Computed values

At the r2SCAN meta-GGA level, hafnium-doped wurtzite AlN (6.25% of the cation sites) with 2.08% compensating cation vacancies ((0001)-oriented film at +1% epitaxial strain, biaxial, one Al44Hf3N48 special quasirandom structure, uniform switching through the hexagonal layered (h-BN-type) phase) (remark: the same calculation in r2SCAN+rVV10 missed its lab check; real films switch at far lower fields) shows an intrinsic coercive field for forward switching, from the steepest slope of the energy path of 26.3 MV/cm and an intrinsic Ec from the steepest slope of the path (backward) of 26.3 MV/cm.